Computed values

According to scalar-relativistic CCSD(T), an isolated pair of neutral In and La atoms (lowest electronic state found, head-on collision, by centre-of-mass energy) (remark: not checked against measurements) has a distance of closest approach (at 1000 eV) of 0.738 Å and a distance of closest approach (at 3000 eV) of 0.532 Å.
According to a collision-limit estimate on ωB97M(2)//PBE0-D3(BJ) with Lindemann falloff, the gas-phase reaction SiO → O + Si (remark: not checked against measurements) has a log10 of an upper bound on the rate constant in s⁻¹ (300 °C, in 100 Pa of N2) of -65.3.
At the r2SCAN-D4//ωB97X-D3(BJ) level, the SiCl2⁺ + SH⁻ channel in the electron-impact ion-pair dissociation of gas-phase SiCl2(SH) (remark: not checked against measurements) shows a thermochemical threshold energy at 0 K of 9.39 eV.
At the ωB97M-V/SMD//B3LYP-D4 level, the first transition state in the aqueous cleavage of the Ge-Ge bond of GeHF2-GeH3 (a cluster model of germanium) by HF (3 further explicit waters, etchant at 1 mol/L, associative path; at this point: Ge-F forms and H transfer) shows a Ge-Ge Wiberg bond order (bond to the leaving group) of 0.94, an intrinsic atomic orbital charge on the central Ge of 1.13 e, an intrinsic atomic orbital charge on the leaving Ge of 0.29 e and a Ge-F Wiberg bond order (forming bond) of 0.19.
At the rev-vdW-DF2 level, an ordered monolayer of the phosphonic acid C8H19O3P (R-PO(OH)2 → RPO3H* + H*, R = octyl, H* on a surface anion) on clean (101) facet of anatase-phase TiO2 (3.45 molecules per nm², 2 per cell) (remark: this kind of calculation missed its lab check; such changes were mostly too negative) shows a change in work function on coating (the step in the vacuum level, with no band bending) of -1.39 eV.
According to r2SCAN, a N_i center in β-gallium oxide (C2/m) (charge -1, at a 3-fold site of O, Cs symmetry, atom: the defect's N, with 1 O and 3 Ga as neighbours) has an on-site force constant (stiffest axis, with all other atoms held) of 29.1 eV/Å², an on-site force constant (middle axis, with all other atoms held) of 25.3 eV/Å² and an on-site force constant (softest axis, with all other atoms held) of 16.6 eV/Å².
At the HSE06 (partly with r2SCAN force constants) + T-matrix and Boltzmann transport level, a vacancy on P's site in zincblende aluminum phosphide (F-43m) (charge +1, no free-carrier scattering) (remark: the same calculation in r2SCAN missed its lab check on dopants that give free carriers; the defect's scattering is probably a little low; a lower structure may have been missed; this charge state may not be the stable one; rough, as an atom is too loosely held to be harmonic) shows a threshold defect concentration (lowering the lattice thermal conductivity at 300 K by 10%) of 1.9e+18 cm⁻³ and a threshold defect concentration (lowering the lattice thermal conductivity at 300 K by 50%) of 3.6e+19 cm⁻³.
According to a mean-field microkinetic model on optB88-vdW//rev-vdW-DF2 (worse than guessing on published processes), thermal atomic layer deposition of Mo on the (110) face of molybdenum from allyldicarbonyl(cyclopentadienyl)molybdenum(II) and then H2O2 (doses: 10 Pa for 2 s then 100 Pa for 10 s, with 5 s purges) (remark: this model missed its lab check; the precursor already loosens a ligand as it lands; the model has no sink for the precursor's carbon, so any that stays limits growth; saturation is unsure, as dense layers rebuild the surface) has a lowest temperature of the ALD window (scanned from 50 to 400 °C) of 400 °C.
According to HSE06, Ce-alloyed polar Pca2₁ ZrO2 with Ce on 25% of cation sites (stress-free, one quasi-random Zr24Ce8O64 cell) (remark: not checked against measurements; the polar phase is strongly distorted) has a Hill bulk modulus of 200 GPa and a Hill shear modulus of 87 GPa.
According to r2SCAN, orthorhombic CuGeTi (Pnma) (axes b < a < c) has a lattice constant a of 6.265 Å, a lattice constant b of 3.796 Å and a lattice constant c of 7.248 Å.
At the RPBE-D3//r2SCAN+rVV10 level, HfF4/hydroxylated α-Al2O3(0001), bridging OH density 15.3 nm⁻² (coverage 0.73 per nm², intact) (remark: not checked against measurements) shows an adsorption energy (negative if bound) of -1.75 eV.
According to PBEsol, wurtzite GaN with Sc on 41.7% of the cation sites (stress-free, one quasi-random Ga28Sc20N48 cell, uniform polarization reversal through the layered hexagonal structure) (remark: the same calculation in r2SCAN+rVV10 missed its lab check; real films switch at far lower fields) has an intrinsic coercive field from the path's steepest slope (forward) of 11.8 MV/cm and an intrinsic coercive field from the path's steepest slope (backward) of 11.8 MV/cm.
At the PBEsol level, W substituting for Al at the Σ5 (310)[001] symmetric tilt grain boundary in CsCl-type RhAl (one solute atom per 0.84 nm²) (remark: not checked against measurements) shows a Rice-Wang change in the work of separation per solute atom (negative if embrittling) (solute left where the cleavage finds it) of 0.68 eV.
According to RPBE, Nb adatom on D0_22 Al3Nb(101) (Al-terminated) (ideal cut, lowest-energy termination) (remark: the same calculation in r2SCAN missed its lab check on pure metals' adatoms; its lowest form is Nb on Al's site plus Al adatom; a lower path may exist; this ideal face wouldn't be stable in equilibrium) has a migration barrier (across [010]) of 2.11 eV, an activation energy of diffusion, formation plus migration (across [010], stoichiometric crystal at 300 °C) of 2.79 eV and a saddle-point energy relative to the unreconstructed defect (across [010]) of 1.22 eV.
According to ωB97M-V//ωB97X-D3(BJ), the gas-phase dissociation TaCl5(PMe3)⁺ → TaCl5⁺ + PMe3 (remark: not checked against measurements) has a dissociation energy at 0 K of 2.85 eV.
At the ωB97M-V//r2SCAN+rVV10 level, C2H6 on OH/H-terminated Si(100)-(2×1), one of each per dimer, with the OH groups all on one side of the dimer row (coverage 0.85 per nm², intact) (remark: not checked against measurements) shows an adsorption energy (negative if bound) of -0.22 eV.